r²SCAN+rVV10 run on densified vitreous SiO₂, one HCl molecule, passing through a ring of 11 Si and 11 O at one periodic cell's bottleneck, centred 1.39 Å from the nearest atom of the undisturbed structure, closest contact 2.03 Å between H of the gas and O of the glass (remark: the glass is a bond-switching model; for the intact gas, which may also react with the glass) finished: hop length d over the migration barrier = 3.7 Å, greatest start-to-end displacement of an atom of the glass matrix in the activated hop = 1.2 Å, saddle-point energy of that single hop relative to its higher-energy endpoint (lower-precision settings) = 0.09 eV, activation energy for that single hop out of the deeper well (coarser computational settings) = 2.63 eV